## gaseous AlMeCl2, name: dichloro(methyl)aluminium
ωB97X-D3(BJ) results
Al–C interatomic distance: 1.928 Å
Al–Cl distance (center to ligand): 2.088 Å
smallest ∠(C–Al–Cl): 121 degrees
widest C–Al–Cl angle: 122 degrees
angle subtended at Al by two Cl atoms: 116 degrees